Computed values

With r²SCAN+U, we obtain for CuZn2MnInO5 (R3m) a calculated bandgap energy of 0.77 eV.
With HSE06, we obtain for chalcopyrite CuGaSe2 (I-42d) a calculated bandgap energy of 1.41 eV. In the lab, CuGaSe2 (I-42d) shows a band gap of 1.68 eV (chalcopyrite, 300 K).
With r2SCAN, we obtain for Zr2CrAg (I4/mmm) a calculated bandgap energy of 0.00 eV.
Calculations on Sr2AgF7 (P21/c) with r2SCAN yield a calculated bandgap energy of 1.25 eV.
With r²SCAN+rVV10, we obtain for ScWP2 (P-1) a calculated bandgap energy of 0.00 eV.
With r2SCAN, we obtain for Ni2AlZr2N5 (Pc) a calculated bandgap energy of 0.70 eV.
With r2SCAN, we obtain for Zr7B3 (P21/m) a calculated bandgap energy of 0.00 eV.
Calculations on CaTcO3 (Pnma) with HSE06 yield a calculated bandgap energy of 2.59 eV.